{"compound": "MgAuSb", "space_group": "F-43m", "method": "PBEsol", "G_Hill [GPa]": 28.17, "aggregate Young's modulus Y (VRH) [GPa]": 75.63, "single-crystal elastic constant C11 [GPa]": 104.7, "single-crystal elastic constant C12 [GPa]": 67.70, "single-crystal elastic constant C44 [GPa]": 37.33, "ω_max(Γ) of the simulation cell [cm-1]": 219.8}
{"compound": "Na2BaO2", "space_group": "P-3m1", "method": "MACE-MPA-0 (machine-learned potential)", "G_Hill [GPa]": 31.29, "aggregate Young's modulus Y (VRH) [GPa]": 77.92, "single-crystal elastic constant C11 [GPa]": 90.04, "single-crystal elastic constant C12 [GPa]": 27.86, "single-crystal elastic constant C13 [GPa]": 34.72, "single-crystal elastic constant C33 [GPa]": 84.21}
{"compound": "CaLaIr", "space_group": "I4mm", "method": "PBEsol", "G_Hill [GPa]": 18.17, "aggregate Young's modulus Y (VRH) [GPa]": 47.43, "single-crystal elastic constant C11 [GPa]": 92.51, "single-crystal elastic constant C12 [GPa]": 30.92, "single-crystal elastic constant C13 [GPa]": 21.49, "single-crystal elastic constant C33 [GPa]": 50.56}
{"compound": "AlSn3Cu2", "space_group": "Fmm2", "method": "PET-OMat-S (machine-learned potential)", "G_Hill [GPa]": 18.88, "aggregate Young's modulus Y (VRH) [GPa]": 51.44, "ω_max(Γ) of the simulation cell [cm-1]": 170.6, "energy of mixing ΔE_mix (reference states: Al2Cu and Sn2Cu, both in space group I4/mcm) [meV per atom]": 64.68, "Poisson's ratio (Voigt–Reuss–Hill average)": 0.362, "longitudinal sound velocity vl (polycrystalline) [km s⁻¹]": 3.501}
{"compound": "RbTlTeSe4", "space_group": "Cm", "method": "MACE-MPA-0 (machine-learned potential)", "G_Hill [GPa]": 6.46, "aggregate Young's modulus Y (VRH) [GPa]": 17.03, "Poisson's ratio (Voigt–Reuss–Hill average)": 0.319, "longitudinal sound velocity vl (polycrystalline) [km s⁻¹]": 2.145, "shear sound speed (polycrystalline) [km s⁻¹]": 1.106, "elastic Debye temperature θD [K]": 115.0}
{"compound": "Cu3Ir", "space_group": "I4/mmm", "method": "PET-MAD-S 1.6 (machine-learned potential)", "G_Hill [GPa]": 67.77, "aggregate Young's modulus Y (VRH) [GPa]": 181.7, "single-crystal elastic constant C11 [GPa]": 238.0, "single-crystal elastic constant C12 [GPa]": 157.1, "single-crystal elastic constant C13 [GPa]": 172.2, "single-crystal elastic constant C33 [GPa]": 235.4}
{"compound": "In2BNP2", "space_group": "Cm", "method": "PET-MAD-S 1.6 (machine-learned potential)", "G_Hill [GPa]": 53.53, "aggregate Young's modulus Y (VRH) [GPa]": 136.9, "Poisson's ratio (Voigt–Reuss–Hill average)": 0.279, "longitudinal sound velocity vl (polycrystalline) [km s⁻¹]": 5.817, "shear sound speed (polycrystalline) [km s⁻¹]": 3.223, "elastic Debye temperature θD [K]": 415.8}
{"compound": "GeSiS4", "space_group": "I-4", "method": "PET-OMat-S (machine-learned potential)", "G_Hill [GPa]": 15.77, "aggregate Young's modulus Y (VRH) [GPa]": 38.00, "single-crystal elastic constant C11 [GPa]": 43.27, "single-crystal elastic constant C12 [GPa]": -1.53, "single-crystal elastic constant C13 [GPa]": 19.54, "single-crystal elastic constant C33 [GPa]": 37.49}
{"compound": "Sc2SiTe", "space_group": "R-3m", "method": "PET-OMat-S (machine-learned potential)", "G_Hill [GPa]": 38.10, "aggregate Young's modulus Y (VRH) [GPa]": 95.89, "single-crystal elastic constant C11 [GPa]": 112.0, "single-crystal elastic constant C12 [GPa]": 35.34, "single-crystal elastic constant C13 [GPa]": 48.76, "single-crystal elastic constant C33 [GPa]": 105.5}
{"compound": "TaRhIr2", "space_group": "P4/mmm", "method": "SevenNet-l3i5 (machine-learned potential)", "G_Hill [GPa]": 91.61, "aggregate Young's modulus Y (VRH) [GPa]": 250.0, "single-crystal elastic constant C11 [GPa]": 415.8, "single-crystal elastic constant C12 [GPa]": 242.7, "single-crystal elastic constant C13 [GPa]": 260.2, "single-crystal elastic constant C33 [GPa]": 405.6}
{"compound": "B5P2AsBiSb", "space_group": "P1", "method": "PET-OMat-S (machine-learned potential)", "G_Hill [GPa]": 104.8, "aggregate Young's modulus Y (VRH) [GPa]": 242.9, "ω_max(Γ) of the simulation cell [cm-1]": 721.0, "energy of mixing ΔE_mix (reference states: B5P2AsSb2 and B5P2AsBi2, both in space group C2) [meV per atom]": -0.448, "Poisson's ratio (Voigt–Reuss–Hill average)": 0.159, "longitudinal sound velocity vl (polycrystalline) [km s⁻¹]": 6.674}
{"compound": "Cr6AlGe", "space_group": "Pm-3", "method": "MACE-MPA-0 (machine-learned potential)", "G_Hill [GPa]": 121.5, "aggregate Young's modulus Y (VRH) [GPa]": 303.4, "single-crystal elastic constant C11 [GPa]": 394.7, "single-crystal elastic constant C12 [GPa]": 104.5, "single-crystal elastic constant C44 [GPa]": 107.9, "Poisson's ratio (Voigt–Reuss–Hill average)": 0.249}
{"compound": "AgTaPt2", "space_group": "Pmm2", "method": "PET-OMAD-S (machine-learned potential)", "G_Hill [GPa]": 65.86, "aggregate Young's modulus Y (VRH) [GPa]": 179.8, "Poisson's ratio (Voigt–Reuss–Hill average)": 0.365, "longitudinal sound velocity vl (polycrystalline) [km s⁻¹]": 4.166, "shear sound speed (polycrystalline) [km s⁻¹]": 1.919, "elastic Debye temperature θD [K]": 256.7}
{"compound": "BaSrZn2O4", "space_group": "Pmn21", "method": "PBEsol", "G_Hill [GPa]": 48.43, "aggregate Young's modulus Y (VRH) [GPa]": 125.5, "ω_max(Γ) of the simulation cell [cm-1]": 642.5, "energy of mixing ΔE_mix (reference states: SrZnO2 and BaZnO2, both in space group Pnma) [meV per atom]": 10.87, "Poisson's ratio (Voigt–Reuss–Hill average)": 0.296, "longitudinal sound velocity vl (polycrystalline) [km s⁻¹]": 5.253}
{"compound": "LiSr2NSe", "space_group": "P4/mmm", "method": "PBEsol", "G_Hill [GPa]": 40.22, "aggregate Young's modulus Y (VRH) [GPa]": 97.00, "single-crystal elastic constant C11 [GPa]": 131.4, "single-crystal elastic constant C12 [GPa]": 28.58, "single-crystal elastic constant C13 [GPa]": 20.25, "single-crystal elastic constant C33 [GPa]": 99.63}
{"compound": "LiCa2PO", "space_group": "P4/mmm", "method": "MACE-MPA-0 (machine-learned potential)", "G_Hill [GPa]": 45.13, "aggregate Young's modulus Y (VRH) [GPa]": 109.3, "single-crystal elastic constant C11 [GPa]": 124.9, "single-crystal elastic constant C12 [GPa]": 37.38, "single-crystal elastic constant C13 [GPa]": 30.41, "single-crystal elastic constant C33 [GPa]": 121.0}
{"compound": "BaSrScAsO6", "space_group": "F-43m", "method": "MACE-MPA-0 (machine-learned potential)", "G_Hill [GPa]": 97.74, "aggregate Young's modulus Y (VRH) [GPa]": 240.8, "single-crystal elastic constant C11 [GPa]": 263.2, "single-crystal elastic constant C12 [GPa]": 93.00, "single-crystal elastic constant C44 [GPa]": 107.2, "Poisson's ratio (Voigt–Reuss–Hill average)": 0.232}
{"compound": "NbV3Au4", "space_group": "I4/mmm", "method": "PET-OMat-S (machine-learned potential)", "G_Hill [GPa]": 53.33, "aggregate Young's modulus Y (VRH) [GPa]": 142.6, "ω_max(Γ) of the simulation cell [cm-1]": 203.2, "energy of mixing ΔE_mix (reference states: NbAu and VAu, both in space group P4/mmm) [meV per atom]": 14.29, "Poisson's ratio (Voigt–Reuss–Hill average)": 0.337, "longitudinal sound velocity vl (polycrystalline) [km s⁻¹]": 4.053}
{"compound": "CdGa4P4Se", "space_group": "R3m", "method": "PET-OMat-S+D3(BJ) (machine-learned potential)", "G_Hill [GPa]": 21.66, "aggregate Young's modulus Y (VRH) [GPa]": 59.19, "single-crystal elastic constant C11 [GPa]": 127.7, "single-crystal elastic constant C12 [GPa]": 47.15, "single-crystal elastic constant C13 [GPa]": 40.71, "single-crystal elastic constant C33 [GPa]": 151.5}
{"compound": "MgCdZn2S4", "space_group": "Amm2", "method": "PET-OMAD-S (machine-learned potential)", "G_Hill [GPa]": 17.26, "aggregate Young's modulus Y (VRH) [GPa]": 47.31, "Poisson's ratio (Voigt–Reuss–Hill average)": 0.371, "longitudinal sound velocity vl (polycrystalline) [km s⁻¹]": 4.790, "shear sound speed (polycrystalline) [km s⁻¹]": 2.171, "elastic Debye temperature θD [K]": 258.4}
{"compound": "Ni5As", "space_group": "Cmmm", "method": "r2SCAN", "remark": "doubtful", "G_Hill [GPa]": 73.51, "aggregate Young's modulus Y (VRH) [GPa]": 195.8, "Poisson's ratio (Voigt–Reuss–Hill average)": 0.332, "longitudinal sound velocity vl (polycrystalline) [km s⁻¹]": 5.604, "shear sound speed (polycrystalline) [km s⁻¹]": 2.813, "elastic Debye temperature θD [K]": 422.7}
{"compound": "PtZn2Al", "space_group": "P4/mmm", "method": "MACE-MPA-0 (machine-learned potential)", "G_Hill [GPa]": 35.23, "aggregate Young's modulus Y (VRH) [GPa]": 97.28, "ω_max(Γ) of the simulation cell [cm-1]": 253.2, "Poisson's ratio (Voigt–Reuss–Hill average)": 0.381, "longitudinal sound velocity vl (polycrystalline) [km s⁻¹]": 4.253, "shear sound speed (polycrystalline) [km s⁻¹]": 1.867}
{"compound": "Al6CuNi5", "space_group": "Immm", "method": "SevenNet-0 (machine-learned potential)", "G_Hill [GPa]": 46.75, "aggregate Young's modulus Y (VRH) [GPa]": 124.5, "ω_max(Γ) of the simulation cell [cm-1]": 359.9, "energy of mixing ΔE_mix (reference states: AlCu and AlNi, both in space group P6/mmm) [meV per atom]": -2.186, "Poisson's ratio (Voigt–Reuss–Hill average)": 0.332, "longitudinal sound velocity vl (polycrystalline) [km s⁻¹]": 6.080}
{"compound": "Mg5Se2Te3", "space_group": "R3m", "method": "PET-MAD-S 1.6 (machine-learned potential)", "G_Hill [GPa]": 15.18, "aggregate Young's modulus Y (VRH) [GPa]": 40.37, "single-crystal elastic constant C11 [GPa]": 63.99, "single-crystal elastic constant C12 [GPa]": 28.95, "single-crystal elastic constant C13 [GPa]": 25.02, "single-crystal elastic constant C33 [GPa]": 69.71}
{"compound": "K2PtCl6-type K2SiH6", "method": "PBEsol", "G_Hill [GPa]": 12.57, "aggregate Young's modulus Y (VRH) [GPa]": 31.39, "single-crystal elastic constant C11 [GPa]": 36.38, "single-crystal elastic constant C12 [GPa]": 13.01, "single-crystal elastic constant C44 [GPa]": 13.20}
{"compound": "Co3PdN", "space_group": "Pm-3m", "method": "PET-OMat-S (machine-learned potential)", "G_Hill [GPa]": 87.71, "aggregate Young's modulus Y (VRH) [GPa]": 229.6, "single-crystal elastic constant C11 [GPa]": 331.6, "single-crystal elastic constant C12 [GPa]": 134.1, "single-crystal elastic constant C44 [GPa]": 81.05, "Poisson's ratio (Voigt–Reuss–Hill average)": 0.309}
{"compound": "Sr2BiNbO6", "space_group": "R-3", "method": "MACE-MPA-0 (machine-learned potential)", "G_Hill [GPa]": 43.47, "aggregate Young's modulus Y (VRH) [GPa]": 116.4, "single-crystal elastic constant C11 [GPa]": 210.4, "single-crystal elastic constant C12 [GPa]": 109.3, "single-crystal elastic constant C13 [GPa]": 75.80, "single-crystal elastic constant C33 [GPa]": 161.1}
{"compound": "BaYBS4", "space_group": "C2/m", "method": "SevenNet-0 (machine-learned potential)", "G_Hill [GPa]": 14.54, "aggregate Young's modulus Y (VRH) [GPa]": 39.12, "Poisson's ratio (Voigt–Reuss–Hill average)": 0.345, "longitudinal sound velocity vl (polycrystalline) [km s⁻¹]": 4.075, "shear sound speed (polycrystalline) [km s⁻¹]": 1.981, "elastic Debye temperature θD [K]": 231.7}
{"compound": "SrCa2SSe2", "space_group": "Immm", "method": "PET-MAD-S 1.6 (machine-learned potential)", "G_Hill [GPa]": 34.45, "aggregate Young's modulus Y (VRH) [GPa]": 84.41, "Poisson's ratio (Voigt–Reuss–Hill average)": 0.225, "longitudinal sound velocity vl (polycrystalline) [km s⁻¹]": 5.113, "shear sound speed (polycrystalline) [km s⁻¹]": 3.045, "elastic Debye temperature θD [K]": 336.0}
{"compound": "LaAlTa2O8", "space_group": "Imm2", "method": "MACE-MPA-0 (machine-learned potential)", "G_Hill [GPa]": 47.99, "aggregate Young's modulus Y (VRH) [GPa]": 129.8, "Poisson's ratio (Voigt–Reuss–Hill average)": 0.352, "longitudinal sound velocity vl (polycrystalline) [km s⁻¹]": 5.577, "shear sound speed (polycrystalline) [km s⁻¹]": 2.665, "elastic Debye temperature θD [K]": 375.4}
{"compound": "BePbN2", "space_group": "I-42d", "method": "LDA", "G_Hill [GPa]": 81.84, "aggregate Young's modulus Y (VRH) [GPa]": 208.4, "single-crystal elastic constant C11 [GPa]": 228.1, "single-crystal elastic constant C12 [GPa]": 125.0, "single-crystal elastic constant C13 [GPa]": 116.0}
{"compound": "In5GaSb6", "space_group": "P-4m2", "method": "PBEsol", "G_Hill [GPa]": 20.33, "aggregate Young's modulus Y (VRH) [GPa]": 52.83, "single-crystal elastic constant C11 [GPa]": 74.31, "single-crystal elastic constant C12 [GPa]": 22.73, "single-crystal elastic constant C13 [GPa]": 34.80, "single-crystal elastic constant C33 [GPa]": 61.13}